Simulation summary

compound & symmetry & case & method & remark & result \\
\hline
HfO2 (polar orthorhombic, Pca2_1) with Mg on 3.12% of cation sites and O-site vacancies of which 1.56% of O sites are compensating and 3.12% uncompensated & - & no applied stress, random alloy modelled by one Hf31MgO61 SQS, single-domain, axis convention: 1 the longest axis, 3 parallel to P on the fluorite-referenced branch & hybrid DFT (HSE06) & not checked against measurements & elastic stiffness constant C44 90 GPa; elastic stiffness constant C55 78 GPa; elastic stiffness constant C66 120 GPa \\
GaF3(01-12) slab with one more GaF3 unit & - & reaction Ga* + 3 F* + 3 HNMe2(g) → Ga(NMe2)3(g) + 3 HF(g) at the added Ga atom (originally bonded to 6 F), 2.01 nm² supercell & rev-vdW-DF2//r²SCAN+rVV10 & r2SCAN+rVV10 missed its lab check on which materials etch & energy change of the overall reaction per etched atom 3.53 eV \\
the aqueous cleavage of the Si-Si bond of SiHF2-SiH3 (a cluster model of silicon) by NH2O⁻ & - & 3 further explicit waters, etchant at 1 mol/L, associative path & ωB97M-V/SMD//B3LYP-D4 & this method missed its lab check; no saddle was found, so a constrained structure stands in for it & ΔG‡(TS1) vs. separated reactants (Si–O formation, 25 °C) 23.3 kJ/mol \\
HfZrO4 & Pc & W on Hf's site next to a vacancy of O, polar orthorhombic phase, Hf and Zr in alternate (001) planes, charge -2, on the O site with 2 Zr at 2.04 to 2.16 Å and 1 Hf at 2.13 Å & DFT (r2SCAN) & such values missed their lab check, which had only other elements & initial-state Zr 3d core-level binding energy shift relative to the pristine crystal for an atom 2.2 Å from the defect center -1.27 eV; initial-state Zr 3d core-level binding energy shift relative to the pristine crystal for an atom 2.5 Å from the defect center -0.85 eV; initial-state Hf 4f core-level binding energy shift relative to the pristine crystal for an atom 3.2 Å from the defect center -0.33 eV; initial-state Zr 3d core-level binding energy shift relative to the pristine crystal for an atom 4.9 Å from the defect center -0.42 eV \\
rock salt magnesia & - & As atom occupying an O lattice site (As_O), +1 charge state with 2 unpaired e⁻ & PBEsol (partly with r²SCAN force constants) + T-matrix & not checked against measurements; the defect's scattering is probably a little low; a charged defect's resonance can depend on the cell's size; leaves out scattering by the defect's spin or reorientation & lowest resonant phonon-scattering frequency, sharp or broad, from the scattering phase shifts 3.7 THz \\
gas-phase dissociation PdCl2(cod) → PdCl(cod) + Cl & - & cod: 1,5-cyclooctadiene & PBE0-D3(BJ)//ωB97X-D3(BJ) & not checked against measurements & energy required to break the bond at T = 0 K 2.92 eV \\
adsorbed Na monomer on Si(100)-(2×1) with one H at each end of every surface dimer & - & - & HSE06//r²SCAN+rVV10 & the same calculation in r2SCAN+rVV10 missed its lab check on barriers; may depend on the cell and k-mesh & hopping barrier along the easiest diffusion direction 0.066 eV; adatom migration barrier for hopping in the second most favourable direction 0.305 eV \\
amorphous Ga-Zn oxide (Ga:Zn = 2:1) & - & O atom (bonded to 2 Ga and 1 Zn; 2.75 Å from the defect) at interstitial H (charge -1; as H on metal; nearest metals Ga at 1.7 Å, Zn at 1.8 Å, Ga at 2.2 Å, Zn at 3.0 Å and Ga at 3.1 Å) & DFT (r2SCAN) & not checked against measurements; a learned potential made the glass; usually not the lowest form at this charge; without the cell's charged background, about 0.2 eV higher per unit of positive charge; with the core hole its sign may differ & initial-state chemical shift of the O 1s binding energy from its mean in the defect-free film -1.21 eV; O 1s binding energy shift in the initial-state approximation, relative to the same atom without the defect -0.17 eV \\
outward N diffusion at stepped Rh(211) & - & 5.6 nitrogen adatoms per square nanometer (4 per cell), all left on the surface but the most weakly bound, which reaches its best buried site no deeper than 2.15 Å from its best site 2.15 to 4.3 Å down & r²SCAN+rVV10 on rescaled rev-vdW-DF2 geometries & not checked against measurements; the slab may have a lower magnetic state; not the effective barrier, as the route passes a lower minimum that would trap the atom & energy of the saddle point relative to the starting site, without zero-point energy 1.11 eV \\
polar orthorhombic (Pca21) Hf0.5Zr0.5O2 with Tm on 12.5% of the cation sites and compensating vacancies on 3.12% of the O sites & - & fully relaxed, single Hf14Zr14Tm4O62 SQS & hybrid DFT (HSE06) & not checked against measurements & B_H 202 GPa; modulus of rigidity (Hill average) 91 GPa \\
aqueous conversion of [SbBr(OH)2(H2O)] (seesaw, singlet) to [SbBr(OH)2(H2O)2] (square pyramidal, singlet) & - & water gained or lost referenced to the liquid & r²SCAN-D4/SMD//B3LYP-D4 with no outer waters & not checked against measurements & standard Gibbs free energy change at 25 °C 11.2 kJ/mol \\
a-InGaZnO (In:Ga:Zn = 1:4:1) & - & O atom (bonded to 1 In, 1 Ga and 1 Zn; 3.75 Å from the defect) at an O vacancy (charge 0; the missing O was bonded to 1 In, 1 Ga and 2 Zn; nearest metals Zn at 1.7 Å, In at 1.7 Å, Zn at 1.8 Å, Ga at 2.4 Å and Ga at 3.6 Å) & DFT (r2SCAN) & not checked against measurements; a learned potential made the glass; with the core hole its sign may differ & initial-state chemical shift of the O 1s binding energy from its mean in the defect-free film -0.39 eV; O 1s binding energy shift in the initial-state approximation, relative to the same atom without the defect -0.01 eV \\
the aqueous cleavage of the Si-N bond of Si(NH2)3-N(SiH3)2 (a cluster model of silicon nitride) by water (helped by H2PO4⁻) & - & 3 further explicit waters, etchant at 1 mol/L, associative path & r²SCAN-D4/SMD//B3LYP-D4 & this method missed its lab check; another of the molecules may react from a side branch more easily; a lower path may exist; ωB97M-V's Si-N barriers are far below those from measured etch rates & effective activation Gibbs energy at 25 °C (maximum rise above the lowest preceding minimum, reactants included) 44.7 kJ/mol; common logarithm of the transition-state theory (TST) rate per bond per second in 1 molar etchant at 25 °C 5.0 \\
pristine aluminum (111) substrate & - & surface Al atom (bonded to 7 Al, and to F of the adsorbate; 0.1 Å above the adsorbate-free surface's top heavy atom) beside reacted ClF3 (split into Cl (on Al) and 3 × F (on Al)), surface concentration Γ = 0.91 nm⁻² & RPBE ΔSCF on r²SCAN+rVV10 geometries & its lab check passed, but had no case like this; other products may be lower & Al 2p3/2 binding energy (referenced to the Fermi level, calibrated to one measured line) 73.38 eV; aluminum 2p3/2 core-electron binding energy shift (ΔCEBE) from the same level in the substrate 0.73 eV \\
As dangling bond backed by one each of Al, Ga and In, with an S atom added, near the interface of Al2O3 on As-terminated In0.5Ga0.5As(001) & - & in the In0.5Ga0.5As layer, 0.8 Å from its lower arsenic-terminated (001) boundary with Al2O3 (interface 2) & hybrid DFT (HSE06) & one site in one model; a lower structure may be missing; the passivant also bonds to other atoms; a nearby site is lower; a lower state of another sort isn't counted; this method missed its lab check & 0/-1 CTL relative to the In0.5Ga0.5As VBM 0.13 eV \\
zircon-type ZrSiO4 & - & La atom occupying a Zr lattice site paired with an O vacancy defect (La_Zr–Vac_O), charge +2, spin 1/2, about C1 symmetry, nucleus: Si with 4 O at 1.60 to 1.65 Å, 1.65 Å from the atom with the most spin & DD-PBE0 on HSE06 geometries & the defect's images may have set the spin's place & net spin within the atom's Voronoi cell -0.009 electrons \\
oxygen interstitial (O_i) in amorphous In-Zn oxide with In:Zn = 1:1 & - & at a site where it rests at charge 0 as a peroxide ion, with O bonded to Zn at 1.99 Å, Zn at 2.16 Å, In at 2.21 Å, and O bonded to Zn at 2.12 Å, Zn at 2.19 Å, In at 2.30 Å, Fermi level at the conduction band minimum, against ½O2 & HISS & a learned potential made the glass; not checked against measurements, and a related check on crystals missed; one site in one model; includes a lasting rearrangement of the glass & formation energy in charge state -2 -1.43 eV \\
amorphous indium gallium oxide with an atomic In:Ga ratio of 2:1 & - & In atom (bonded to 5 O; to 6 O without the defect; 3.32 Å from the defect) at interstitial H (charge -1; as H on metal; nearest metals In at 1.7 Å, In at 2.7 Å, In at 2.9 Å, In at 3.3 Å and In at 3.4 Å) & DFT (r2SCAN) & not checked against measurements; a learned potential made the glass; usually not the lowest form at this charge; includes a lasting rearrangement of the glass; without the cell's charged background, about 0.2 eV higher per unit of positive charge; with the core hole its sign may differ & initial-state chemical shift of the In 1s binding energy from its mean in the defect-free film 0.04 eV; In 1s binding energy shift in the initial-state approximation, relative to the same atom without the defect 0.39 eV \\
bare TiN(100) facet & - & reaction TaCl5 → TaCl4* + Cl* (dissociative adsorption), 1.16 nm² supercell & transition-state theory on r²SCAN+rVV10 & this method missed its lab check on barriers & log10 of the rate coefficient in s⁻¹ for crossing the barrier out of the adsorbed state at 100 °C -1.2; log10 of the rate coefficient in s⁻¹ for crossing the barrier out of the adsorbed state at 200 °C 1.7; log10 of the rate coefficient in s⁻¹ for crossing the barrier out of the adsorbed state at 300 °C 3.7; log10 of the rate coefficient in s⁻¹ for crossing the barrier out of the adsorbed state at 400 °C 5.0 \\
reaction chd* → cyclo[CH2CHCHCHCHCH]* + H* on Ru(0001) precovered with 3.1 Me-amd per nm² & - & 1.59 nm² cell, Me-amd: N,N'-dimethylacetamidinate, chd: 1,3-cyclohexadiene & optB88-vdW//rev-vdW-DF2 & the same calculation in rev-vdW-DF2 missed its lab check on clean surfaces' barriers; it binds differently on the clean surface; the clean surface's cell may differ in width & E_TS(covered) − E_TS(clean), both relative to the gas phase 2.62 eV \\
amorphous In-Zn oxide (In:Zn = 5:1) & - & In atom (bonded to 5 O at 2.06 to 2.18 Å), defect-free, quenched sample 6 & r²SCAN with semicore states & such values missed their lab check, which had only other elements; a learned potential made the glass & ¹¹⁵In NMR quadrupolar coupling parameter C_Q 126 MHz \\
amorphous gallium zinc oxide with an atomic Ga:Zn ratio of 1:1 & - & Ga atom (bonded to 4 O; 3.77 Å from the defect) at interstitial H (charge +1; as a hydroxyl; nearest metals Zn at 2.3 Å, Zn at 2.4 Å, Zn at 2.4 Å, Zn at 2.6 Å and Ga at 3.6 Å) & LAK on r²SCAN geometries & such values missed their lab check; a learned potential made the glass & ⁷¹Ga quadrupolar coupling constant C_Q 6.6 MHz \\
gaseous CoCp(CO)(thf)⁻ & - & doublet, in loosely held pieces, anion of: carbonyl(cyclopentadienyl)(tetrahydrofuran)cobalt & ωB97X-D3(BJ) & - & Hirshfeld charge q(Co) -0.06 e; Hirshfeld spin density on Co 1.33 \\
platinum dialuminide (PtAl2) & Fm-3m, no. 225 & free-standing 0.83 nm thick (110) film, 4-atomic-layer-thick film & DFT (r2SCAN) & this method missed its lab check on elements' work functions & work function 4.56 eV \\